the initially clean TiO₂-terminated tetragonal SrTiO₃(001) slab with 5.0 HF per square nanometre adsorbed (1.21 nm² cell) was studied in r²SCAN+rVV10 (remark: a rebuilt layer, which a real surface needn't reach; from a provisional projection), where its mean F–Sr bond ICOHP for added F coordinated by 2 Sr and 2 Ti atoms equals -0.65 eV, its average ICOBI bond order of the F–Sr bonds of added F bonded to 2 Sr and 2 Ti equals 0.06, its average F–Ti ICOHP of added F atoms bonded to 2 Sr and 2 Ti equals -2.04 eV and its mean F-Ti bond order ICOBI for added F bonded to 2 Sr and 2 Ti equals 0.21.